H-covered Si(001)-2×1 with unrebonded SB steps, reaction SnCl4(g) + H* → SnCl3* + HCl(g) (exchange with a surface group; the two bonds swap partners) at a surface Si atom at a step's edge, 4.73 nm² cell
functional: transition-state theory on HSE06-D3(BJ)//r²SCAN+rVV10
remark: not checked against measurements
log10(rate/s⁻¹) per free site from the gas at 1 Torr, 400 °C: -6.2
log10(rate/s⁻¹) per free site from the gas at 1 Torr, 600 °C: -4.2
log10(rate/s⁻¹) per free site from the gas at 1 Torr, 800 °C: -2.9
log10(rate/s⁻¹) per free site from the gas at 1 Torr, 1000 °C: -2.0
log₁₀ of the first-order rate constant for reaction from the adsorbed state, in s⁻¹, at 400 °C: 1.6
log₁₀ of the first-order rate constant for reaction from the adsorbed state, in s⁻¹, at 600 °C: 4.2

hydroxylated (101) surface of α-cristobalite SiO<sub>2</sub> with 4.9 single silanol groups nm⁻², etch step (*O)SiF3 + HCl(g) → *OH + SiClF3(g) (HCl breaking the last Si-O back bond; once the site has reacted with 2 HF), 1.63 nm² cell
functional: transition-state theory on HSE06-D3(BJ)//r²SCAN+rVV10
remark: r2SCAN+rVV10 missed its lab check on barriers
log10(rate/s⁻¹) per free site, from the gas at 1 Torr and 25 °C: -15.0
log10(rate/s⁻¹) per free site, from the gas at 1 Torr and 250 °C: -7.8
log10(rate/s⁻¹) per free site, from the gas at 1 Torr and 600 °C: -3.8
log10 of the first-order rate constant in s⁻¹ for reaction of the adsorbed reactant at 25 °C: -13.0
log10 of the first-order rate constant in s⁻¹ for reaction of the adsorbed reactant at 250 °C: -2.4
log10 of the first-order rate constant in s⁻¹ for reaction of the adsorbed reactant at 600 °C: 3.2